{"compound": "AgSn2Bi", "space_group": "R-3m, no. 166", "method": "r2SCAN+rVV10", "mean Bader basin volume (Ag) [Å³]": 20.5, "mean Bader basin volume (Sn) [Å³]": 26.3, "mean Bader basin volume (Bi) [Å³]": 30.6}
{"compound": "SrPdNpSe3", "space_group": "P21/m", "method": "r2SCAN+rVV10", "mean Bader basin volume (Sr) [Å³]": 19.2, "mean Bader basin volume (Pd) [Å³]": 19.4, "mean Bader basin volume (Np) [Å³]": 20.6, "mean Bader basin volume (Se) [Å³]": 31.9}
{"compound": "V10Si6N", "space_group": "P-31m, no. 162", "method": "r2SCAN", "mean Bader basin volume (V) [Å³]": 10.0, "mean Bader basin volume (Si) [Å³]": 16.4, "mean Bader basin volume (N) [Å³]": 9.8}
{"compound": "Sr3In2Ga3", "space_group": "Cmcm", "method": "r2SCAN", "mean Bader basin volume (Sr) [Å³]": 21.5, "mean Bader basin volume (In) [Å³]": 31.6, "mean Bader basin volume (Ga) [Å³]": 31.2}
{"compound": "Pt4AgB", "space_group": "C2/c, no. 15", "method": "r2SCAN", "mean Bader basin volume (Pt) [Å³]": 16.8, "mean Bader basin volume (Ag) [Å³]": 15.0, "mean Bader basin volume (B) [Å³]": 5.0}
{"compound": "Sc4Hf2Zr", "space_group": "Immm", "method": "r2SCAN", "mean Bader basin volume (Sc) [Å³]": 19.3, "mean Bader basin volume (Hf) [Å³]": 34.2, "mean Bader basin volume (Zr) [Å³]": 20.1}
{"compound": "La3Pd4As4", "space_group": "Immm, no. 71", "method": "r2SCAN", "mean Bader basin volume (La) [Å³]": 21.9, "mean Bader basin volume (Pd) [Å³]": 20.3, "mean Bader basin volume (As) [Å³]": 21.8}
{"compound": "La2PdSi3", "space_group": "P6/mmm, no. 191", "method": "r2SCAN", "mean Bader basin volume (La) [Å³]": 22.3, "mean Bader basin volume (Pd) [Å³]": 23.6, "mean Bader basin volume (Si) [Å³]": 21.3}
{"compound": "SrYCuS3", "space_group": "P21/m, no. 11", "method": "r2SCAN", "mean Bader basin volume (Sr) [Å³]": 18.8, "mean Bader basin volume (Y) [Å³]": 14.2, "mean Bader basin volume (Cu) [Å³]": 12.9, "mean Bader basin volume (S) [Å³]": 29.8}
{"compound": "ZrRhAuZn", "space_group": "I-4m2, no. 119", "method": "r2SCAN", "mean Bader basin volume (Zr) [Å³]": 12.8, "mean Bader basin volume (Rh) [Å³]": 18.7, "mean Bader basin volume (Au) [Å³]": 20.7, "mean Bader basin volume (Zn) [Å³]": 13.1}
{"compound": "ZrRh3B", "space_group": "Pm-3m, no. 221", "method": "r2SCAN", "mean Bader basin volume (Zr) [Å³]": 13.0, "mean Bader basin volume (Rh) [Å³]": 16.8, "mean Bader basin volume (B) [Å³]": 6.0}
{"compound": "Ti2RuIr", "space_group": "P4/mmm", "method": "r2SCAN", "mean Bader basin volume (Ti) [Å³]": 9.0, "mean Bader basin volume (Ru) [Å³]": 19.4, "mean Bader basin volume (Ir) [Å³]": 21.1}